We ran rev-vdW-DF2 on CO2_ads on molybdenum (111) (remark: this method missed its lab check on binding energies) and found that its harmonic free energy of adsorption at 10 Pa (200 °C) is -0.85 eV, its harmonic free energy of adsorption at 10 Pa (300 °C) is -0.60 eV and its harmonic free energy of adsorption at 10 Pa (400 °C) is -0.36 eV.
When C2H2_ads on ruthenium (10-15) is calculated with optB88-vdW//rev-vdW-DF2 (remark: the same calculation in rev-vdW-DF2 missed its lab check on binding energies), the harmonic free energy of adsorption at 10 Pa (200 °C) is -1.92 eV, the harmonic free energy of adsorption at 10 Pa (300 °C) is -1.66 eV and the harmonic free energy of adsorption at 10 Pa (400 °C) is -1.41 eV.